DFT results

substrate-free HfO$_{2}$ film with a thickness of 5 cation layers, cut parallel to the (111) plane of the polar Pca21 crystal, polar axis [001], adsorbates: Cl⁻ (positive face) and H⁺ (negative face), 1 each per 45 Å² by one-shot HSE06 on r²SCAN+rVV10 orbitals and geometries (remark: this method missed its lab check; sensitive to the arrangement of H; the k-mesh can miss a band edge) → E$_{vac}$ − E$_{VBM}$(bulk) at the positive polar surface 8.69 eV, ionisation energy I from bulk E$_{v}$ at the surface with negative bound charge 7.28 eV
a free-standing (010) film of 6 cation layers cut from polar orthorhombic (Pca21) Hf0.5Zr0.5O2, polar axis c, Hf and Zr in alternate planes, with 3 H2O taken up on each face per 27 Å² cell by one-shot HSE06 on r²SCAN+rVV10 orbitals and geometries (remark: not checked against measurements; some molecules are loosely bound and turn easily; sensitive to the arrangement of H; the k-mesh can miss a band edge) → two-surface average ionization energy (IE) 7.12 eV, E$_{ea}$ averaged over the two sides 1.27 eV, calculated E$_{g}$ (counting any surface states) 5.8 eV
substrate-free ZrO$_{2}$ film with a thickness of 8 cation layers, cut parallel to the (010) plane of the polar Pca21 crystal, bulk P along [001], H$_{2}$O surface density of 2 per 27 Å² on each of the two faces by one-shot HSE06 on r²SCAN+rVV10 orbitals and geometries (remark: this method missed its lab check; sensitive to the arrangement of H; the k-mesh can miss a band edge) → IE from the bulk valence band edge (two-face mean) 7.94 eV